Calculated properties

## a-In–Ga–Zn–O with cation ratio In:Ga:Zn = 10:1:1, In atom (bonded to 6 O; 3.91 Å from the defect) at an O vacancy holding one H (charge -1; as H on metal; the missing O was bonded to 4 In; nearest metals In at 1.7 Å, In at 1.9 Å, In at 2.2 Å, In at 3.1 Å and In at 3.7 Å)
r2SCAN results
remark: such values missed their lab check, which had only other elements; a learned potential made the glass; it may ionize in a larger cell; metals trap two of the electrons, and in HSE06 such forms are almost never as stable as charge +1
¹¹⁵In C_Q: 173 MHz
electric-field-gradient (EFG) asymmetry η: 0.70

## amorphous In-Ga-Zn oxide (In:Ga:Zn = 4:1:1), In atom (bonded to 4 O and 1 H; to 5 O without the defect; 2.03 Å from the defect) at an O vacancy holding one H (charge +1; as H on metal; the missing O was bonded to 4 In; nearest metals In at 2.0 Å, In at 2.1 Å, In at 2.2 Å, In at 2.8 Å and In at 3.7 Å)
LAK on r2SCAN geometries results
remark: such values missed their lab check, which had only other elements; a learned potential made the glass
¹¹⁵In C_Q: 295 MHz

## a-In–Ga–Zn–O with cation ratio In:Ga:Zn = 1:1:2, In atom (bonded to 6 O; 3.92 Å from the defect) at an O vacancy holding one H (charge -1; as H on metal; the missing O was bonded to 3 In and 1 Zn; nearest metals Zn at 1.9 Å, In at 2.2 Å, In at 2.6 Å, In at 3.1 Å and Zn at 3.7 Å)
HSE06 on r2SCAN geometries results
remark: such values missed their lab check, which had only other elements; a learned potential made the glass; metals trap two of the electrons, and in HSE06 such forms are almost never as stable as charge +1; includes a lasting rearrangement of the glass
¹¹⁵In C_Q: 174 MHz

## a-In–Ga–Zn–O with cation ratio In:Ga:Zn = 4:2:3, In atom (bonded to 5 O; 3.22 Å from the defect) at interstitial H (charge -1; as a hydroxyl; nearest metals In at 2.6 Å, In at 2.7 Å, In at 3.0 Å, Zn at 3.0 Å and In at 3.2 Å)
HSE06 on r2SCAN geometries results
remark: such values missed their lab check, which had only other elements; a learned potential made the glass; metals trap two of the electrons, and in HSE06 such forms are almost never as stable as charge +1
¹¹⁵In C_Q: -179 MHz

## amorphous In-Ga-Zn oxide (In:Ga:Zn = 5:1:6), In atom (bonded to 5 O; 3.10 Å from the defect) at interstitial H (charge -1; as a hydroxyl; nearest metals In at 2.6 Å, Zn at 2.6 Å, In at 2.7 Å, Zn at 2.7 Å and In at 2.8 Å)
HSE06 on r2SCAN geometries results
remark: such values missed their lab check, which had only other elements; a learned potential made the glass; the structure isn't a minimum in HSE06; it may ionize in a larger cell; metals trap two of the electrons, and in HSE06 such forms are almost never as stable as charge +1
¹¹⁵In C_Q: 188 MHz

## InGaZnO4 (amorphous), In atom (bonded to 6 O; 3.02 Å from the defect) at interstitial H (charge -1; as a hydroxyl; nearest metals Zn at 2.4 Å, Zn at 2.5 Å, Zn at 2.6 Å, In at 2.6 Å and Ga at 2.8 Å)
LAK on r2SCAN geometries results
remark: such values missed their lab check, which had only other elements; a learned potential made the glass; it may ionize in a larger cell; metals trap two of the electrons, and in HSE06 such forms are almost never as stable as charge +1
¹¹⁵In C_Q: -203 MHz

## In2O3 (amorphous), In atom (neighbours O at 2.13, 2.24, 2.24, 2.24 and 2.36 Å; H at 1.78 Å; nearest metal In at 3.16 Å; 1.78 Å from the defect) at an O vacancy holding two H (charge 0; as two H on metals; the missing O was bonded to 4 In; nearest metals In at 1.8 Å, In at 2.4 Å, In at 2.5 Å, In at 3.1 Å and In at 3.7 Å)
r2SCAN results
remark: such values missed their lab check, which had only other elements; a learned potential made the glass
¹¹⁵In C_Q: -269 MHz
electric-field-gradient (EFG) asymmetry η: 0.49

## amorphous In-Ga-Zn oxide (In:Ga:Zn = 2:1:1), In atom (neighbours O at 2.05, 2.07, 2.15, 2.21 and 2.33 Å; nearest metal In at 3.16 Å; 2.75 Å from the defect) at interstitial H (charge +1; as a hydroxyl; nearest metals Ga at 2.5 Å, Zn at 2.6 Å, In at 2.7 Å, Zn at 2.8 Å and In at 3.0 Å)
r2SCAN results
remark: such values missed their lab check, which had only other elements; a learned potential made the glass; includes a lasting rearrangement of the glass; the sign means little, as η is near 1
¹¹⁵In C_Q: 201 MHz
electric-field-gradient (EFG) asymmetry η: 0.97

## a-In–Ga–Zn–O with cation ratio In:Ga:Zn = 3:1:2, In atom (bonded to 6 O; 3.81 Å from the defect) at an O vacancy holding one H (charge +1; as H on metal; the missing O was bonded to 2 In, 1 Ga and 1 Zn; nearest metals In at 2.0 Å, In at 2.2 Å, Ga at 2.3 Å, Zn at 2.9 Å and Ga at 3.3 Å)
LAK on r2SCAN geometries results
remark: such values missed their lab check, which had only other elements; a learned potential made the glass
¹¹⁵In C_Q: 391 MHz

## amorphous In-Ga-O with In:Ga = 3:1, In atom (neighbours O at 2.09, 2.15, 2.17, 2.24 and 2.39 Å; H at 1.82 Å; nearest metal In at 3.20 Å; 1.82 Å from the defect) at interstitial H (charge -1; as H on metal; nearest metals In at 1.8 Å, In at 1.9 Å, Ga at 2.8 Å, Ga at 3.0 Å and Ga at 3.7 Å)
r2SCAN results
remark: such values missed their lab check, which had only other elements; a learned potential made the glass; usually not the lowest form at this charge
¹¹⁵In C_Q: 86 MHz
electric-field-gradient (EFG) asymmetry η: 0.28

## amorphous In-Ga-O with In:Ga = 1:1, In atom (bonded to 5 O; 3.75 Å from the defect) at an O vacancy holding one H (charge +1; as H on metal; the missing O was bonded to 2 In and 1 Ga; nearest metals Ga at 1.7 Å, In at 2.1 Å, In at 2.8 Å, Ga at 3.1 Å and Ga at 3.2 Å)
HSE06 on r2SCAN geometries results
remark: such values missed their lab check, which had only other elements; a learned potential made the glass
¹¹⁵In C_Q: -173 MHz

## amorphous In-Zn-O with In:Zn = 2:1, In atom (neighbours O at 2.01, 2.10, 2.11 and 2.15 Å; nearest metal In at 3.33 Å; 2.13 Å from the defect) at an O vacancy (charge +2; the missing O was bonded to 3 In; nearest metals In at 2.1 Å, In at 2.6 Å, In at 3.4 Å, In at 3.5 Å and In at 3.5 Å)
HSE06 on r2SCAN geometries results
remark: such values missed their lab check, which had only other elements; a learned potential made the glass
¹¹⁵In C_Q: 367 MHz
electric-field-gradient (EFG) asymmetry η: 0.34

## a-In–Ga–Zn–O with cation ratio In:Ga:Zn = 2:1:2, In atom (bonded to 5 O and 1 H; to 6 O without the defect; 2.01 Å from the defect) at interstitial H (charge -1; as H on metal; nearest metals In at 1.9 Å, In at 2.0 Å, Zn at 3.1 Å, Zn at 3.2 Å and In at 3.3 Å)
r2SCAN results
remark: such values missed their lab check, which had only other elements; a learned potential made the glass; the structure isn't a minimum in HSE06; usually not the lowest form at this charge
¹¹⁵In C_Q: 145 MHz
electric-field-gradient (EFG) asymmetry η: 0.24

## a-In–Ga–Zn–O with cation ratio In:Ga:Zn = 1:3:2, In atom (bonded to 6 O at 2.11 to 2.28 Å), defect-free quenched configuration #5
r2SCAN results
remark: such values missed their lab check, which had only other elements; a learned potential made the glass
¹¹⁵In C_Q: 116 MHz
electric-field-gradient (EFG) asymmetry η: 0.73

## amorphous In-Ga-O with In:Ga = 1:5, In atom (bonded to 5 O; to 6 O without the defect; 2.23 Å from the defect) at an O vacancy holding one H (charge +1; as H on metal; the missing O was bonded to 1 In and 2 Ga; nearest metals Ga at 1.8 Å, In at 2.2 Å, Ga at 2.3 Å, Ga at 3.4 Å and Ga at 3.7 Å)
r2SCAN results
remark: such values missed their lab check, which had only other elements; a learned potential made the glass
¹¹⁵In C_Q: 350 MHz
electric-field-gradient (EFG) asymmetry η: 0.59

## amorphous In-Ga-Zn oxide (In:Ga:Zn = 2:2:1), In atom (bonded to 6 O; 3.47 Å from the defect) at interstitial H (charge +1; as a hydroxyl; nearest metals Ga at 2.3 Å, Ga at 2.5 Å, Ga at 2.6 Å, In at 2.7 Å and In at 3.5 Å)
LAK on r2SCAN geometries results
remark: such values missed their lab check, which had only other elements; a learned potential made the glass; includes a lasting rearrangement of the glass
¹¹⁵In C_Q: -198 MHz